Computed values

Within r2SCAN meta-GGA, the Si-O pair (Si on Cu's site and interstitial O) in Cu (space group Fm-3m) (108-site supercell, 4.02 Å apart, sharing 1 host neighbour, O beside 6 Cu) is found to have a minimum O-Cu distance of 1.96 Å.